DFT results

rhombohedral TiNBr in R3̄m; optB88-vdW; calculated minimum direct band gap 1.197 eV
ScNaSe2 in R3m; PBEsol; calculated minimum direct band gap 1.757 eV